{"compound": "Sr2Pt3AuGa4", "space_group": "P-4m2", "system": "(001) plane strained biaxially by +2%", "method": "DFT-HSE06", "theoretical Eg [eV]": 0.0}
{"compound": "SnS2O8", "space_group": "C2/m", "system": "under 1 GPa", "method": "rev-vdW-DF2", "volume per atom [Å³/atom]": 13}
{"compound": "Pd4Co5", "space_group": "I4/mmm", "method": "PET-OMat-S (machine-learned potential)", "volume per atom [Å³/atom]": 13}
{"compound": "SrTlAlSe4", "space_group": "P4/nbm", "method": "DFT-r2SCAN", "me* [m0]": 0.19}